Calculated properties

KCe2PaO6(O2) (P2/m, no. 10)
functional: r2SCAN shifted to the HSE06 gap
refractive index at 589 nm (at 15° from c): 2.21
refractive index at 589 nm (along b): 2.28
refractive index at 589 nm (at 17° from a): 2.30

TiOCl3 (P2_1, no. 4)
functional: r2SCAN+rVV10
electrons per atom (filled shells, Ti 3d): 2.1
band centre from the valence band top (filled shells, Ti 3d): -2.88 eV
electrons per atom (filled shells, O 2p): 4.9
band centre from the valence band top (filled shells, O 2p): -3.18 eV
electrons per atom (filled shells, Cl 3p): 5.1
band centre from the valence band top (filled shells, Cl 3p): -1.68 eV